DFT results

hexagonal Ge2Nb3SiV3 (#189) (spin-restricted) was studied in AM05 (remark: doubtful: it includes the strain energy of another functional's geometry), where its energy difference E − E_FM (reference initialized as FM) equals -8.71 meV per V atom. VPt2S6 (R-3) (spins alternating (10-10) planes) was studied in DFT-LDA (remark: doubtful: it includes the strain energy of another functional's geometry), where its energy difference E − E_FM (reference initialized as FM) equals 76.96 meV per V atom. D022 Pt3V (antiferromagnetic order between adjacent (110) planes) was studied in r2SCAN meta-GGA (remark: doubtful: it includes the strain energy of another functional's geometry), where its energy difference E − E_FM (reference initialized as FM) equals -19.90 meV per V atom.